Calculated properties

Calculations on trigonal La2C (space group P-3m1) (lattice fixed to that of Y2C) with r2SCAN (remark: doubtful) yield a basal-plane resistivity due to electron-phonon scattering at room temperature of 61.27 μΩ cm, a 300 K lattice-scattering resistivity along c of 40.95 μΩ cm, an electron-phonon coupling constant λ of 0.220 and an electron MFP at room temperature of 9.710 nm.

Calculations on hexagonal Ti2In (space group P63/mmc) with r2SCAN yield a basal-plane resistivity due to electron-phonon scattering at room temperature of 133.6 μΩ cm, a 300 K lattice-scattering resistivity along c of 43.01 μΩ cm, an electron-phonon coupling constant λ of 0.751 and an electron MFP at room temperature of 1.713 nm.